Q: What does ωB97X-D3(BJ) give for the pre-reaction complex of the gas-phase ligand exchange PtF<sub>6</sub> + BCl<sub>3</sub> → PtClF<sub>5</sub> + BCl<sub>2</sub>F (S = 1)?
A: The B-F distance (bond that the reaction forms) is 1.42 Å and the B-F Mayer bond order (bond that the reaction forms) is 0.86.

Q: What does ωB97X-D3(BJ) give for an intermediate of the gas-phase ligand exchange AlF3 + BBr3 → AlBrF2 + BBr2F (singlet, with both the old and the new bonds)?
A: The B-F distance (bond that the reaction forms) is 1.50 Å and the B-F Mayer bond order (bond that the reaction forms) is 0.72.